Calculated properties

[WC] hexagonal CaPt5 [#191]: N(E) within ~0.2 eV of E_F = 0.609 states/eV per atom
[DFT-PBE] fcc calcium metal [#225]: N(E) within ~0.2 eV of E_F = 1.170 states/eV per atom, mean Fermi velocity ⟨v_F⟩ = 4.082 10⁵ m/s, G_VRH = 8.78 GPa, modulus of elasticity (Hill average) = 23.40 GPa, elastic constant C11 = 27.12 GPa, elastic constant C12 = 21.45 GPa [expt.: shear modulus 7.9 GPa, Young's modulus 20 GPa (fcc), C11 27 GPa, C12 18 GPa]